Simulation summary

SrPbCu₂As₂ (space group P-3m1, #164); WC (remark: doubtful: it includes the strain energy of another functional's geometry); formation energy: -0.4 eV atom⁻¹
PdO₂F₅ (space group P1, #1); mBEEF (remark: doubtful: it includes the strain energy of another functional's geometry); formation energy: -0.8 eV atom⁻¹
BaIrRhP2 (space group I-4m2); PET-OMat-S (machine-learned potential); formation energy: -0.9 eV atom⁻¹
In2Al4P3Sb3 (space group P3m1); r²SCAN; formation energy: -0.3 eV atom⁻¹
Cd₄Hg₃S₆Se (space group R3m, #160); PET-OMat-S (machine-learned potential); formation energy: -0.4 eV atom⁻¹
Cu₂HgSiSe₄ (space group I-42m, #121); SCAN (remark: doubtful: it includes the strain energy of another functional's geometry); formation energy: -0.3 eV atom⁻¹
BaRuN3 (space group Cmcm); HSE06 (remark: doubtful: it includes the strain energy of another functional's geometry); formation energy: -0.2 eV atom⁻¹
Tl₂NbSCl₅ (space group I4mm, #107); LDA (remark: doubtful: it includes the strain energy of another functional's geometry); formation energy: -1.2 eV atom⁻¹